Computed values

Task: estimate the r2SCAN on HSE06 geometries result for a pair made of niobium replacing tin and zinc replacing tin (Nb_{Sn}–Zn_{Sn}) in rutile tin dioxide (space group P42/mnm) (charge +1, spin 1, about C1 symmetry, nucleus: Nb with 6 O at 1.83 to 2.10 Å, part of the defect, 4.89 Å from the atom with the most spin) (remark: not checked against measurements; the sign means little, as η is near 1).
Answer: ⁹³Nb quadrupole coupling constant e²Qq/h -42.6 MHz